Task: estimate the HSE06 result for Y6Ge2SiS14 (P3).
Answer: calculated band gap 1.97 eV

Task: estimate the HSEsol result for In2TeS2 (I41md).
Answer: calculated band gap 2.48 eV

Q: What does HSE06 give for NaCuReCl6 (sodium copper rhenium chloride) (P21)?
A: The calculated band gap is 2.47 eV.

Q: What does HSE06 give for ilmenite-type lithium niobate (R-3)?
A: The calculated band gap is 5.61 eV.
When LiNbO3 (R3c) is measured, the band gap is 4.19 eV (ultraviolet reflectivity).

Task: estimate the HSE06 result for Zn2FeRu(P2O7)2 (P-1).
Answer: calculated band gap 3.44 eV

Q: What does r2SCANh give for Ca8Ni15SiO24(O2)8 (Pm)?
A: The calculated band gap is 1.25 eV.

Q: What does r2SCAN give for MnFeAs2 (manganese iron arsenide) (P21/m) (no spin)?
A: The calculated band gap is 0.00 eV.

Q: What does HSE06 give for melilite-type barium magnesium disilicate?
A: The calculated band gap is 6.26 eV.
Measurements on Ba2MgSi2O7 (phase not stated) find a band gap of 7.44 eV (approximate, host of Eu-doped phosphor, photoluminescence excitation).

Q: What does r2SCAN give for Nb6AlBi (P4/nmm)?
A: The calculated band gap is 0.00 eV.

Task: estimate the HSE06 result for InGaAl2N4 (indium gallium aluminum nitride) (I-42m).
Answer: calculated band gap 3.13 eV

Task: estimate the r2SCAN+U result for Al3VO6 (P-1).
Answer: calculated band gap 1.54 eV

Task: estimate the HSE06 result for CsTi18Ru2Bi8O (P-3m1).
Answer: calculated band gap 0.00 eV